| compound | system | method | remark | result |
|---|---|---|---|---|
| short-circuited W(110)/wurtzite AlN(0001)/W(110) capacitor | tFE = 10 cation layers, W (bcc) strained to the FE, abrupt interfaces, single domain | PBEsol on r2SCAN+rVV10 geometries | the same calculation in r2SCAN+rVV10 missed its lab check; includes any change in the interface's bonding | Φn(P away from electrode) − Φn(P toward electrode) -0.82 eV |
| (0001)-oriented wurtzite AlN between short-circuited (110)-oriented RhAl electrodes | ferroelectric: 8 cation layers, single domain, electrodes: CsCl-type RhAl strained to the ferroelectric, interfaces: abrupt | LDA on r2SCAN+rVV10 geometries | the same calculation in r2SCAN+rVV10 missed its lab check; the electrode is strained by up to 6.4%; sensitive to the k-mesh; includes any change in the interface's bonding | Φn(P away from electrode) − Φn(P toward electrode) 0.20 eV |
| polar Pca2_1 Hf0.5Zr0.5O2(001) slab between the (110) faces of two molybdenum electrodes shorted together | 8 cation planes thick, ordered alloy, bcc Mo strained to fit the film, abrupt single-domain model, polarization counted from cubic fluorite, with 1/2 O added and 1/2 H added for each outermost cation at its top interface, at the top electrode | LDA on r2SCAN+rVV10 geometries | the same calculation in r2SCAN+rVV10 missed its lab check; includes any change in the interface's bonding | Φn(P away from electrode) − Φn(P toward electrode) 0.27 eV |
| short-circuited SrRuO3/PbTiO3/SrRuO3 (001) capacitor with a tetragonal P4mm film and RuO2-terminated electrodes | 17 cation planes with PbO outermost, ε_biaxial = -3%, SrRuO3 (Pm-3m perovskite) strained to the film's in-plane cell, sharp-interface monodomain model | PBEsol on r2SCAN+rVV10 geometries | the same calculation in r2SCAN+rVV10 missed its lab check; sensitive to spin; carriers spilled into the film in r2SCAN+rVV10, so barriers and fields reflect a pinned band edge, not the interface; includes any change in the interface's bonding | Φn(P away from electrode) − Φn(P toward electrode) 1.71 eV |
| shorted PbTiO3-based FeCAP (P4mm phase, (001) orientation) with Pt(001) electrodes | 17 cation planes thick, ending in TiO2, fcc Pt strained to fit the film, abrupt single-domain model, with Hf in place of all the outermost cations at its top interface, at the top electrode | RPBE on r2SCAN+rVV10 geometries | the same calculation in r2SCAN+rVV10 missed its lab check; includes any change in the interface's bonding | Φn(P away from electrode) − Φn(P toward electrode) -1.01 eV |
| shorted PbTiO3-based FeCAP (P4mm phase, (001) orientation) with Cr(001) electrodes | abrupt interfaces, bcc Cr metal strained to match a single-domain, TiO2-terminated film of 17 cation planes | PBEsol on r2SCAN+rVV10 geometries | the same calculation in r2SCAN+rVV10 missed its lab check; carriers spilled into the film in r2SCAN+rVV10, so barriers and fields reflect a pinned band edge, not the interface; includes any change in the interface's bonding | Φn(P away from electrode) − Φn(P toward electrode) 0.45 eV |
| (0001)-oriented wurtzite-type AlN between Ti-terminated TiB2(0001) electrodes at zero bias | ferroelectric: 8 cation layers, single domain, electrodes: AlB2-type TiB2 strained to the ferroelectric, interfaces: abrupt | PBEsol on r2SCAN+rVV10 geometries | the same calculation in r2SCAN+rVV10 missed its lab check; includes any change in the interface's bonding | Φn(P away from electrode) − Φn(P toward electrode) -1.87 eV |
| a shorted capacitor of wurtzite Al0.67Sc0.33N (0001) between Ti-ended TiN(111) electrodes | 8 cation planes thick, ordered alloy with zigzag chains of the rarer cation, rock-salt TiN strained to fit the film, abrupt single-domain model, with 2/3 N added for each outermost cation at its top interface, at the top electrode | PBEsol on r2SCAN+rVV10 geometries | the same calculation in r2SCAN+rVV10 missed its lab check; the electrode is strained by up to 5.6%; an electrode reconstructed; includes any change in the interface's bonding | Φn(P away from electrode) − Φn(P toward electrode) 0.15 eV |
| short-circuited TiN(111)/Hf0.5Zr0.5O2(001)/TiN(111) capacitor with a polar Pca2_1 film and Ti-terminated electrodes | 8 cation planes thick, ordered alloy, rock-salt TiN strained to fit the film, abrupt single-domain model, polarization counted from cubic fluorite, with 1/6 O added for each outermost cation at its top interface, at the top electrode | RPBE on r2SCAN+rVV10 geometries | the same calculation in r2SCAN+rVV10 missed its lab check; sensitive to spin; includes any change in the interface's bonding | Φn(P away from electrode) − Φn(P toward electrode) -0.08 eV |
| polar Pca2_1 Hf0.5Zr0.5O2(111) slab between the (0001) faces of two ruthenium electrodes shorted together | 6 cation planes thick, ordered alloy, hcp Ru strained to fit the film, abrupt single-domain model, polarization counted from cubic fluorite, with 1 O added for each outermost cation at its top interface, at the top electrode | RPBE on r2SCAN+rVV10 geometries | the same calculation in r2SCAN+rVV10 missed its lab check; includes any change in the interface's bonding | Φn(P away from electrode) − Φn(P toward electrode) -0.03 eV |
| short-circuited Pd(111)/wurtzite AlN(0001)/Pd(111) capacitor | 8 cation layers, fcc palladium pseudomorphic to the film, single ferroelectric domain, abrupt junctions | PBEsol on r2SCAN+rVV10 geometries | the same calculation in r2SCAN+rVV10 missed its lab check; includes any change in the interface's bonding | Φn(P away from electrode) − Φn(P toward electrode) 0.36 eV |
| a shorted capacitor of polar (Pca21) ZrO2 (001) between W(110) electrodes | 8 cation planes thick, bcc W strained to fit the film, abrupt single-domain model, polarization counted from cubic fluorite | LDA on r2SCAN+rVV10 geometries | the same calculation in r2SCAN+rVV10 missed its lab check; includes any change in the interface's bonding | Φn(P away from electrode) − Φn(P toward electrode) -0.10 eV |
| a shorted capacitor of tetragonal (P4mm) PbTiO3 (001) between Pd(001) electrodes | 16 cation planes thick, ending in TiO2 below and PbO above, fcc Pd strained to fit the film, abrupt single-domain model, at the bottom electrode | PBEsol on r2SCAN+rVV10 geometries | the same calculation in r2SCAN+rVV10 missed its lab check; carriers spilled into the film in r2SCAN+rVV10, so barriers and fields reflect a pinned band edge, not the interface; includes any change in the interface's bonding | Φn(P away from electrode) − Φn(P toward electrode) 1.05 eV |
| short-circuited Pt(111)/wurtzite Al0.67Sc0.33N(0001)/Pt(111) capacitor | 8 cation planes thick, ordered alloy with zigzag chains of the rarer cation, fcc Pt strained to fit the film, abrupt single-domain model, with 1/3 N added for each outermost cation at its top interface, at the top electrode | RPBE on r2SCAN+rVV10 geometries | the same calculation in r2SCAN+rVV10 missed its lab check; includes any change in the interface's bonding | Φn(P away from electrode) − Φn(P toward electrode) 0.08 eV |
| short-circuited MoN(0001)/ZrO2(111)/MoN(0001) capacitor with a polar Pca2_1 film and Mo-terminated electrodes | monodomain ferroelectric 6 cation layers thick, NiAs-phase MoN strained to be commensurate with it, sharp interfaces, zero of polarization at cubic fluorite | PBEsol on r2SCAN+rVV10 geometries | the same calculation in r2SCAN+rVV10 missed its lab check; includes any change in the interface's bonding | Φn(P away from electrode) − Φn(P toward electrode) 0.19 eV |
| shorted BaTiO3-based FeCAP (P4mm phase, (001) orientation) with Au(001) electrodes | 17 cation planes thick, ending in BaO, fcc Au strained to fit the film, abrupt single-domain model | LDA on r2SCAN+rVV10 geometries | the same calculation in r2SCAN+rVV10 missed its lab check; includes any change in the interface's bonding | Φn(P away from electrode) − Φn(P toward electrode) 0.46 eV |
| RhAl(001)/PbTiO3(001)/RhAl(001) capacitor (P4mm film, Rh-terminated electrodes) under short-circuit boundary conditions | 16 cation planes thick, ending in TiO2 below and PbO above, CsCl-type RhAl strained to fit the film, abrupt single-domain model, at the top electrode | PBEsol with a finer k-mesh on r2SCAN+rVV10 geometries | the same calculation in r2SCAN+rVV10 missed its lab check; the electrode is strained by up to 7.8%; carriers spilled into the film in r2SCAN+rVV10, so barriers and fields reflect a pinned band edge, not the interface; includes any change in the interface's bonding | Φn(P away from electrode) − Φn(P toward electrode) 0.14 eV |
| a shorted capacitor of polar (Pca21) Hf0.5Zr0.5O2 (001) between W(110) electrodes | 8 cation planes thick, ordered alloy, at +1% biaxial strain, bcc W strained to fit the film, abrupt single-domain model, polarization counted from cubic fluorite | LDA on r2SCAN+rVV10 geometries | the same calculation in r2SCAN+rVV10 missed its lab check; includes any change in the interface's bonding | Φn(P away from electrode) − Φn(P toward electrode) -0.26 eV |
| a shorted capacitor of tetragonal (P4mm) BaTiO3 (001) between Co-ended CoAl(001) electrodes | 16 cation planes thick, ending in TiO2 below and BaO above, CsCl-type CoAl strained to fit the film, abrupt single-domain model, at the top electrode | spin-polarized r2SCAN+rVV10 on geometries relaxed without spin | the same calculation in r2SCAN+rVV10 missed its lab check; carriers spilled into the film in r2SCAN+rVV10, so barriers and fields reflect a pinned band edge, not the interface; sensitive to spin; includes any change in the interface's bonding | Φn(P away from electrode) − Φn(P toward electrode) 0.34 eV |
| polar Pca2_1 HfO2(001) slab between the (111) faces of two palladium electrodes shorted together | 8-cation-layer monodomain film, abrupt interfaces, face-centered cubic palladium strained to match, cubic fluorite as the polarization reference | spin-polarized r2SCAN+rVV10 on geometries relaxed without spin | the same calculation in r2SCAN+rVV10 missed its lab check; the electrode is strained by up to 5.3%; an electrode reconstructed; includes any change in the interface's bonding | Φn(P away from electrode) − Φn(P toward electrode) -0.48 eV |
| shorted BaTiO3-based FeCAP (P4mm phase, (001) orientation) with Cr(001) electrodes | abrupt interfaces, bcc Cr metal strained to match a single-domain, TiO2-terminated film of 17 cation planes | PBEsol on r2SCAN+rVV10 geometries | the same calculation in r2SCAN+rVV10 missed its lab check; sensitive to spin; carriers spilled into the film in r2SCAN+rVV10, so barriers and fields reflect a pinned band edge, not the interface; includes any change in the interface's bonding | Φn(P away from electrode) − Φn(P toward electrode) 0.58 eV |
| polar Pca2_1 Hf0.5Zr0.5O2(001) slab between the (110) faces of two tantalum electrodes shorted together | thickness 8 cation planes, chemically ordered alloy, bcc-Ta strained in plane to the ferroelectric, atomically sharp interfaces, monodomain, polarization with respect to the cubic fluorite phase | RPBE on r2SCAN+rVV10 geometries | the same calculation in r2SCAN+rVV10 missed its lab check; includes any change in the interface's bonding | Φn(P away from electrode) − Φn(P toward electrode) -0.35 eV |
| short-circuited SrVO3/KNbO3/SrVO3 (001) capacitor with a tetragonal P4mm film and VO2-terminated electrodes | 17 cation planes with KO outermost, SrVO3 (Pm-3m perovskite) strained to the film's in-plane cell, sharp-interface monodomain model | LDA on r2SCAN+rVV10 geometries | the same calculation in r2SCAN+rVV10 missed its lab check; sensitive to the k-mesh; sensitive to spin; carriers spilled into the film in r2SCAN+rVV10, so barriers and fields reflect a pinned band edge, not the interface; includes any change in the interface's bonding | Φn(P away from electrode) − Φn(P toward electrode) 0.17 eV |
| FE ZrO2(111) (Pca2_1) between (111)-oriented rhodium plates with no voltage across them | 6-cation-layer monodomain film, abrupt interfaces, face-centered cubic rhodium strained to match, cubic fluorite as the polarization reference | PBEsol on r2SCAN+rVV10 geometries | the same calculation in r2SCAN+rVV10 missed its lab check; includes any change in the interface's bonding | Φn(P away from electrode) − Φn(P toward electrode) -0.11 eV |
| a shorted capacitor of polar (Pca21) Hf0.5Zr0.5O2 (001) between RuAl(110) electrodes | 6 cation planes thick, ordered alloy, CsCl-type RuAl strained to fit the film, abrupt single-domain model, polarization counted from cubic fluorite | r2SCAN+rVV10 | this method missed its lab check; the film is so thin that its interfaces distort its middle; includes any change in the interface's bonding | Φn(P away from electrode) − Φn(P toward electrode) 0.10 eV; Φn(P away from electrode) − Φn(P toward electrode), scaled to a thick film 0.11 eV; λ_eff of the electrode/film interface 0.009 Å |
| shorted BaTiO3-based FeCAP (P4mm phase, (001) orientation) with Pt(001) electrodes | 17 cation planes thick, ending in TiO2, fcc Pt strained to fit the film, abrupt single-domain model | PBEsol on r2SCAN+rVV10 geometries | the same calculation in r2SCAN+rVV10 missed its lab check; carriers spilled into the film in r2SCAN+rVV10, so barriers and fields reflect a pinned band edge, not the interface; includes any change in the interface's bonding | Φn(P away from electrode) − Φn(P toward electrode) 0.52 eV |
| a shorted capacitor of polar (Pca21) Hf0.5Zr0.5O2 (001) between Mo-ended MoN(0001) electrodes | 8 cation planes thick, ordered alloy, NiAs-type MoN strained to fit the film, abrupt single-domain model, polarization counted from cubic fluorite | spin-polarized r2SCAN+rVV10 on geometries relaxed without spin | the same calculation in r2SCAN+rVV10 missed its lab check; the electrode is strained by up to 8.1%; includes any change in the interface's bonding | Φn(P away from electrode) − Φn(P toward electrode) -0.67 eV |
| a shorted capacitor of tetragonal (P4mm) BaTiO3 (001) between SrO-ended SrRuO3(001) electrodes | 17 cation planes thick, ending in TiO2, at -2% biaxial strain, cubic perovskite SrRuO3 strained to fit the film, abrupt single-domain model | TASK on r2SCAN+rVV10 geometries | the same calculation in r2SCAN+rVV10 missed its lab check; sensitive to spin; a band edge is near the Fermi level in r2SCAN+rVV10, so carriers may spill into the film; includes any change in the interface's bonding | Φn(P away from electrode) − Φn(P toward electrode) 1.37 eV |
| wurtzite GaN(0001) sandwiched between short-circuited Co(0001) electrodes | 8 cation planes thick, hcp Co strained to fit the film, abrupt single-domain model | r2SCAN+rVV10 | this method missed its lab check; an electrode reconstructed; includes any change in the interface's bonding | Φn(P away from electrode) − Φn(P toward electrode) -0.57 eV; Φn(P away from electrode) − Φn(P toward electrode), scaled to a thick film -0.56 eV; λ_eff of the electrode/film interface -0.019 Å |
| short-circuited ZrN(111)/HfO2(001)/ZrN(111) capacitor with a polar Pca2_1 film and Zr-terminated electrodes | 8-cation-layer film, NaCl-type ZrN coherently strained to it, single domain, atomically abrupt interfaces, cubic fluorite as the polarization reference | RPBE on r2SCAN+rVV10 geometries | the same calculation in r2SCAN+rVV10 missed its lab check; the electrode is strained by up to 6.9%; includes any change in the interface's bonding | Φn(P away from electrode) − Φn(P toward electrode) 0.48 eV |
| a shorted capacitor of wurtzite Al0.67Sc0.33N (0001) between Al(111) electrodes | 8 cation planes thick, ordered alloy with zigzag chains of the rarer cation, fcc Al strained to fit the film, abrupt single-domain model, with 2/3 N added for each outermost cation at its top interface, at the bottom electrode | TASK on r2SCAN+rVV10 geometries | the same calculation in r2SCAN+rVV10 missed its lab check; an electrode reconstructed; includes any change in the interface's bonding | Φn(P away from electrode) − Φn(P toward electrode) -0.20 eV |
| shorted BaTiO3-based FeCAP (P4mm phase, (001) orientation) with Al(001) electrodes | 17 cation planes thick, ending in TiO2, fcc Al strained to fit the film, abrupt single-domain model | PBEsol on r2SCAN+rVV10 geometries | the same calculation in r2SCAN+rVV10 missed its lab check; carriers spilled into the film in r2SCAN+rVV10, so barriers and fields reflect a pinned band edge, not the interface; includes any change in the interface's bonding | Φn(P away from electrode) − Φn(P toward electrode) -0.02 eV |